Q: What does DFT-r2SCAN give for the orthorhombic Ti5Os(010) surface (Cmmm)?
A: The surface energy is 2.33 J/m2.

Task: estimate the r2SCAN+U result for the orthorhombic Mg3MnO4(100) surface (Cmmm).
Answer: surface energy 0.97 J/m2

Task: estimate the r2SCAN+rVV10 result for the tetragonal In5Bi3(103) surface (I4/mcm).
Answer: surface energy 0.50 J/m2

Task: estimate the DFT-r2SCAN result for the orthorhombic strontium zirconate(121) surface (Pnma).
Answer: surface energy 1.32 J/m2

Q: What does r2SCAN+rVV10 give for the trigonal Pb2Se3(01-11) surface (P-3m1)?
A: The surface energy is 0.23 J/m2.

Q: What does r2SCAN+rVV10 give for the monoclinic Ag3Pb2Cl7(101) surface (Cm)?
A: The surface energy is 0.36 J/m2.

Task: estimate the DFT-r2SCAN result for the cubic YbNi4Cd(210) surface (F-43m).
Answer: surface energy 1.85 J/m2

Task: estimate the DFT-r2SCAN result for the orthorhombic Nd3GaO6(110) surface (Cmc2_1).
Answer: surface energy 1.04 J/m2

Task: estimate the DFT-r2SCAN result for the tetragonal Gd2ReO5(121) surface (P4/n).
Answer: surface energy 1.26 J/m2

Task: estimate the r2SCAN+rVV10 result for the orthorhombic PrSmS3(100) surface (Pnma).
Answer: surface energy 0.70 J/m2

Q: What does DFT-r2SCAN give for the cubic Nb2CuAl3(211) surface (P4_332)?
A: The surface energy is 2.34 J/m2.

Q: What does DFT-r2SCAN give for the tetragonal Ca2PdGa7(112) surface (P-4m2)?
A: The surface energy is 0.81 J/m2.

Task: estimate the DFT-r2SCAN result for the α-rubidium azide(001) surface.
Answer: surface energy 0.27 J/m2

Q: What does DFT-r2SCAN give for the (103) surface of Tm5Co2Au (I4/mcm)?
A: The surface energy is 1.24 J/m2.

Q: What does DFT-r2SCAN give for the orthorhombic K2MgS2(110) surface (Ibam)?
A: The surface energy is 0.34 J/m2.

Task: estimate the DFT-r2SCAN result for a (011)-oriented surface of triclinic scandium oxyorthosilicate (Sc2SiO5) (P-1).
Answer: surface energy 1.34 J/m2

Task: estimate the DFT-r2SCAN result for the orthorhombic Hf4AlC2(011) surface (Cmcm).
Answer: surface energy 2.26 J/m2

Task: estimate the DFT-r2SCAN result for the (10-14) surface of ScCu3Ga2 (P63/mmc).
Answer: surface energy 1.35 J/m2

Task: estimate the DFT-r2SCAN result for the cubic OsAl(100) surface (Pm-3m).
Answer: surface energy 2.92 J/m2

Task: estimate the DFT-r2SCAN result for the (21-31) surface of Ti2Co12P7 (P-6).
Answer: surface energy 2.08 J/m2

Q: What does DFT-r2SCAN give for a (110)-oriented surface of sinoite (disilicon dinitride oxide)?
A: The surface energy is 2.03 J/m2.

Q: What does DFT-r2SCAN give for the hexagonal Ti3NbMn3(0001) surface (P-6m2)?
A: The surface energy is 2.21 J/m2.

Task: estimate the DFT-r2SCAN result for the orthorhombic Ag2HgGeSeS3(230) surface (Pmn2_1).
Answer: surface energy 0.24 J/m2

Task: estimate the DFT-r2SCAN result for a (213)-oriented surface of tetragonal silver perrhenate (AgReO4) (I4_1/a).
Answer: surface energy 0.27 J/m2

Q: What does DFT-r2SCAN give for the tetragonal Cu2InAlTe4(102) surface (I-4)?
A: The surface energy is 0.41 J/m2.

Q: What does DFT-r2SCAN give for the cubic Co2FeAl(210) surface (Fm-3m)?
A: The surface energy is 2.77 J/m2.

Q: What does DFT-PBEsol give for a (311)-oriented surface of cubic nickel disilicide (NiSi2) (Fm-3m) (no spin)?
A: The surface energy is 1.52 J/m2.

Q: What does DFT-r2SCAN give for the (0001) surface of MgNiGe2O6 (R3)?
A: The surface energy is 1.08 J/m2.

Task: estimate the DFT-r2SCAN result for the cubic TiV4W(110) surface (F-43m).
Answer: surface energy 2.78 J/m2

Q: What does DFT-r2SCAN give for the tetragonal Zr4CuP(102) surface (P4/mcc)?
A: The surface energy is 1.92 J/m2.

Q: What does DFT-r2SCAN give for the (20-21) surface of epsilon-NbN (P63/mmc)?
A: The surface energy is 1.56 J/m2.

Task: estimate the DFT-r2SCAN result for the D023 zirconium trialuminide(001) surface.
Answer: surface energy 1.70 J/m2